Calculated properties

* CuAg<sub>3</sub> in P-6m2, no. 187: PBEsol (remark: without LO-TO splitting) highest-frequency Γ mode without LO–TO splitting 209 cm^-1
* MgLaSn in I4/mmm, no. 139: PBEsol (remark: without LO-TO splitting) highest-frequency Γ mode without LO–TO splitting 221 cm^-1
* Rh<sub>3</sub>CuTi<sub>4</sub> in P4/mmm, no. 123: MACE-MPA-0 (machine-learned potential) atomic volume 14.9 Å3/atom
* InAgSSe in R-3m, no. 166: PBEsol compression modulus 32 GPa
* CdGa<sub>4</sub>P<sub>4</sub>Se in R3m, no. 160, uniaxial strain ∥ [0001]: +1%: r2SCAN+SOC ΔE vs. the undeformed cell 1.026 meV/atom, uniaxial stress (+ tensile, − compressive) 1.522 GPa
* Zr<sub>4</sub>N in Cmmm, no. 65: MACE-MPA-0 (machine-learned potential) E<sub>f</sub> -0.72 eV per atom
* MgCu<sub>4</sub>P<sub>2</sub> in P4<sub>2</sub>/mnm, no. 136, -0.8% equibiaxial strain in (001): SevenNet-0 (machine-learned potential) (remark: without LO-TO splitting) highest-frequency Γ mode without LO–TO splitting 351 cm^-1
* TaNbW2BC in P1: r2SCAN mean density of states in a window of roughly ±0.4 eV centred on E<sub>F</sub> 0.361 states/eV per atom, ω<sub>max</sub>(Γ) of the simulation cell 742.3 cm^-1, formation energy referenced to the Pm phases of TaNbW<sub>2</sub>C<sub>2</sub> and TaNbW<sub>2</sub>B<sub>2</sub> -17.70 meV/atom
* TiAuZnAl in F-43m, no. 216: HSE03+SOC calculated electronic band gap 0.00 eV
* Sn<sub>3</sub>Ge<sub>2</sub>C in I-4m2, no. 119: SevenNet-0 (machine-learned potential) (remark: doubtful: it relaxed to a cell whose proportions differ from the given one's by over 8%) E<sub>f</sub> 0.47 eV per atom
* CaLa<sub>2</sub>TiO<sub>6</sub> in C2/m, no. 12: SCAN+rVV10 calculated lowest direct bandgap 3.825 eV
* LaLuTa<sub>2</sub>O<sub>8</sub> in C2, no. 5: HSE06 unit-cell edge length a 7.064 Å, lattice parameter b 11.15 Å, lattice parameter c 5.086 Å, density 8.680 g/cm3, average nearest-neighbour interatomic distance 1.967 Å, β (conventional cell) 129.8 deg
* KNbSe<sub>3</sub> in Amm2, no. 38: PBEsol E<sub>f</sub> -0.79 eV per atom
* LaPtAl<sub>3</sub> in I4mm, no. 107: PET-OMAD-S (machine-learned potential) E<sub>f</sub> -0.82 eV per atom
* LiCd<sub>2</sub>AlSe<sub>4</sub> in I-4, no. 82, under 2 GPa pressure: r2SCAN unit-cell edge length a 5.819 Å, lattice parameter c 11.66 Å, density 4.832 g/cm3, average nearest-neighbour interatomic distance 2.453 Å
* YPd<sub>2</sub>B<sub>2</sub>C in I4/mmm, no. 139: PBEsol intrinsic resistivity at 300 K 53.6 uOhm cm
* Co<sub>2</sub>IrSi<sub>3</sub> in P4/mmm, no. 123, keeping the Ru<sub>2</sub>IrSi<sub>3</sub> lattice: LAK calculated electronic band gap 0.00 eV
* KNa<sub>2</sub>TlBrCl<sub>3</sub> in Pm, no. 6: HSE06 d<sub>min</sub>(Br–first shell) 2.998 Å, longest Br bond length in the first coordination shell 3.260 Å
* Co<sub>2</sub>PdSn<sub>4</sub> in R-3m, no. 166, +2.25% equibiaxial strain in (0001): HSE06 lowest optical phonon frequency at Γ (imaginary shown as negative) 87.02 cm^-1
* NaPS<sub>2</sub> in R3m, no. 160: LC-ωPBE calculated electronic band gap 5.65 eV
* Sr<sub>2</sub>RuGa in R3m, no. 160: r2SCAN+SOC atomic volume 33.0 Å3/atom
* Tl<sub>3</sub>In<sub>2</sub>Cl<sub>2</sub>Br<sub>3</sub> in Cm, no. 8, -2.4% equibiaxial strain in (001): HSE06 unit-cell edge length a 15.20 Å, lattice parameter b 4.583 Å, lattice parameter c 11.83 Å, density 5.362 g/cm3, average nearest-neighbour interatomic distance 3.256 Å, d<sub>min</sub>(In–first shell) 3.202 Å
* Ba3Sc2O6 in I4/mmm: PET-MAD-S 1.6 (machine-learned potential) compression modulus 97 GPa
* Li<sub>2</sub>PdSb in F-43m, no. 216: LDA mean density of states in a window of roughly ±0.2 eV centred on E<sub>F</sub> 0.299 states/eV per atom, mean Fermi speed 8.313 10⁵ m/s
* AgCu<sub>4</sub> in I4/m, no. 87: PET-OMAD-S (machine-learned potential) E<sub>f</sub> 0.06 eV per atom
* RuPdAs in P4/nmm, no. 129: PET-MAD-S 1.6 (machine-learned potential) elastic stiffness coefficient c<sub>11</sub> 207.9 GPa, elastic stiffness coefficient c<sub>12</sub> 98.25 GPa, elastic stiffness coefficient c<sub>13</sub> 134.5 GPa, elastic stiffness coefficient c<sub>33</sub> 285.7 GPa, elastic stiffness coefficient c<sub>44</sub> -57.75 GPa
* Nb<sub>3</sub>Mo<sub>3</sub>Ge<sub>2</sub>Si in P-62m, no. 189: r2SCAN density 8.669 g/cm3, average nearest-neighbour interatomic distance 2.582 Å, unit-cell edge length a 7.001 Å, lattice parameter c 3.339 Å, average of the 13 shortest interatomic distances from the Nb site 2.928 Å
* Ba2SrTiSn2O9 in P-3m1: r2SCAN-L (remark: doubtful: the cell and its end members may not have kept one structure) formation energy referenced to the P-3m1 phases of Ba<sub>3</sub>TiSn<sub>2</sub>O<sub>9</sub> and Sr<sub>3</sub>TiSn<sub>2</sub>O<sub>9</sub> 2.896 meV/atom
* ScCuRhSi2 in I-4m2: r2SCAN-L E<sub>f</sub> -0.67 eV per atom
* KBaHgSb in F-43m, no. 216: PBEsol elastic stiffness coefficient c<sub>44</sub> 19.15 GPa, ν<sub>VRH</sub> 0.242, longitudinal wave speed c<sub>L</sub> in a polycrystal 2.808 km s⁻¹, shear sound speed (polycrystalline) 1.637 km s⁻¹, elastic Debye temperature θ<sub>D</sub> 166.6 K
* CdAlPSe in R3m, no. 160: PBEsol on HSE06 bands + spin-orbit coupling electron mobility averaged over all directions at room temperature 830.3 cm²/Vs, electron mobility in the ab plane at room temperature 758.2 cm²/Vs, mobility of electrons parallel to the c axis at room temperature 974.3 cm²/Vs, p-type carrier mobility at room temperature (orientational average) 101.7 cm²/Vs, hole drift mobility μ<sub>p</sub> (⊥ c, T = 300 K) 128.4 cm²/Vs, hole drift mobility μ<sub>p</sub> (∥ c, T = 300 K) 48.21 cm²/Vs
* Zr<sub>2</sub>Ge in I4/mcm, no. 140: LDA (remark: without LO-TO splitting) highest-frequency Γ mode without LO–TO splitting 269 cm^-1